First-principles data

- hydroxylated monoclinic HfO2(-111), with 2.3 terminal OH and 2.3 bridging OH per nm², reaction O-H* + MoO2Cl2 → O-MoO2Cl* + HCl at a full inhibitor layer of butanethiol (bound by BuSH + OH* → C4H9S* + H2O; 3.8 per nm²), less one molecule per cell,, 1.31 nm² cell: rev-vdW-DF2//r2SCAN+rVV10 (remark: not checked against measurements) reaction energy from the separated reactants to the separated products 0.10 eV
- clean Mo(110) surface, bis(acetylacetonato)dioxomolybdenum adsorbed on a full inhibitor layer of bis(dimethylamino)dimethylsilane (bound by SiMe2(NMe2)2 → SiC6H17N2* + ½ H2; 2.0 per nm²), less one molecule per cell,, in-plane cell area 1.54 nm²: r2SCAN+rVV10 minimum adsorbate–surface Mo–Mo distance 2.47 Å
- amorphous SiO<sub>2</sub> film surface with an areal OH density of 4.1/nm², reaction [C2H3O2]* + RuCpEt(CO)2 → [C2H3O2]Ru(C5H5)Et(CO)* + CO (RuCpEt(CO)2 = dicarbonyl(cyclopentadienyl)(ethyl)ruthenium) at a full inhibitor layer of acetic acid (bound by AcOH + OH* → C2H3O2* + H2O; 3.4 per nm²), less one molecule per cell,, supercell area 1.45 nm², p<sub>gas</sub> = 10 Pa: transition-state theory on HSE06-D3(BJ)//r2SCAN+rVV10 (remark: not checked against measurements; an unconfirmed saddle; one patch of a glass that a learned potential made; the slab has a lower form; with estimated vibrations) log10(k/s⁻¹) from the adsorbed state at 250 °C -12.4
- bare TiN(100) slab, tricarbonyl(1,3-cyclohexadiene)ruthenium adsorbed on a full inhibitor layer of trimethoxy(propyl)silane (bound by Si(nPr)(OMe)3 → SiC5H13O2* + CH3O*; 1.7 per nm²), less one molecule per cell,, supercell area 1.78 nm², p<sub>gas</sub> = 10 Pa: transition-state theory on rev-vdW-DF2//r2SCAN+rVV10 (remark: not checked against measurements; with estimated vibrations) log10 of the equilibrium fractional coverage by the intact molecule at 250 °C, ignoring reactions -9.3
- clean Cu(111) surface, reaction [C5HF6O2]* + HfCl4 → Cl* + [C5HF6O2]HfCl3* at a full inhibitor layer of hexafluoroacetylacetone (enol) (bound by Hhfac → C5HO2F6* + ½ H2; 2.7 per nm²), supercell area 1.48 nm², p<sub>gas</sub> = 10 Pa: transition-state theory on r2SCAN+rVV10 (remark: not checked against measurements; a higher saddle may lie on the way; a product has no bond to the surface, and might desorb; from a constrained structure, not a true saddle; the top may be a constrained point on the way into the layer; with estimated vibrations) log10 of the net turnover frequency in s⁻¹ at 150 °C, neglecting competing reactions -2.5, log10 of the net turnover frequency in s⁻¹ at 250 °C, neglecting competing reactions -2.0, log10 of the net turnover frequency in s⁻¹ at 350 °C, neglecting competing reactions -1.8
- clean Ru(0001) surface, reaction TiBr4 → TiBr3* + Br* at a full inhibitor layer of aniline (bound by aniline → C6H6N* + ½ H2; 1.9 per nm²), supercell area 1.57 nm², p<sub>gas</sub> = 10 Pa: transition-state theory on rev-vdW-DF2//r2SCAN+rVV10 (remark: not checked against measurements; from a constrained structure, not a true saddle; with estimated vibrations) log10 of the net turnover frequency in s⁻¹ at 250 °C, neglecting competing reactions 4.1, log10 of the net turnover frequency in s⁻¹ at 400 °C, neglecting competing reactions 4.0, log10 of the net turnover frequency in s⁻¹ at 550 °C, neglecting competing reactions 4.0
- (2×1)-reconstructed Si(100) with each dimer capped by one OH and one H (OH groups all on the same side of the row), reaction Si-H* + MoCl5 → Si-MoCl4* + HCl, in-plane cell area 1.18 nm²: optB88-vdW//r2SCAN+rVV10 (remark: r2SCAN+rVV10 missed its lab check on barriers; a lower path may exist) ΔE<sub>TS</sub> (vs. separated reactants) -0.20 eV
- amorphous Al2O3 with 7.2 OH per nm², carrying the product of O-H* + MoCp2H2 → O-MoH2(C5H5)* + CpH, reaction MoH2(C5H5)* + H2 → MoH3* + CpH, 1.11 nm² cell: r2SCAN+rVV10 (remark: not checked against measurements; a lower path may exist; a spin crossing wasn't calculated; one patch of a glass that a learned potential made; the slab has a lower form) E<sub>a</sub> from the adsorbed state 1.32 eV, ΔE<sub>TS</sub> (vs. separated reactants) 1.21 eV
- clean W(110) surface, reaction [C4H9S]* + AlCl3 → Cl* + [C4H9S]AlCl2* at a full inhibitor layer of butanethiol (bound by BuSH → C4H9S* + ½ H2; 6.1 per nm²), in-plane cell area 1.48 nm²: rev-vdW-DF2//r2SCAN+rVV10 (remark: not checked against measurements; other bonds change too) reaction energy to the adsorbed products, relative to the separated reactants 0.25 eV, reaction energy from the separated reactants to the separated products 2.09 eV